Calculated properties

* InGaZnO$_{4}$ (amorphous, quench rate = 3 K/ps), O atom (of a hydroxyl; neighbours Ga at 1.94 Å (which has 6 O), Ga at 2.07 Å (5 O), Zn at 2.50 Å (5 O); H at 0.972 Å; 0.97 Å from the defect) at interstitial H (charge -1; as a hydroxyl; nearest metals Ga at 2.4 Å, Ga at 2.5 Å, Zn at 2.5 Å, Ga at 2.6 Å and In at 2.7 Å): LAK on r2SCAN geometries (remark: such values missed their lab check; a learned potential made the glass; metals trap two of the electrons, and in HSE06 such forms are almost never as stable as charge +1; includes a lasting rearrangement of the glass) electric quadrupole coupling constant C_Q of the O-17 nucleus -6.54 MHz, asymmetry parameter η of the electric field gradient tensor 0.52